{"formula": "amorphous Ga-Zn oxide (Ga:Zn = 2:1)", "case": "O atom (bonded to 3 Ga; 3.72 Å from the defect) at an O vacancy holding one H (charge +1; as H on metal; the missing O was bonded to 2 Ga and 2 Zn; nearest metals Ga at 1.7 Å, Ga at 2.2 Å, Zn at 2.5 Å, Zn at 2.5 Å and Zn at 2.9 Å)", "xc": "LAK on r2SCAN geometries", "remark": "such values missed their lab check; a learned potential made the glass", "¹⁷O quadrupolar coupling constant C_Q [MHz]": 5.22}
{"formula": "clean Cu(111)", "case": "reaction SiCl4 → SiCl3* + Cl* (dissociative adsorption), 0.88 nm² supercell", "xc": "r2SCAN+rVV10", "remark": "not checked against measurements", "reactant adsorption energy (negative if bound) [eV]": -0.48, "E(product) − E(separated reactants) [eV]": -1.48}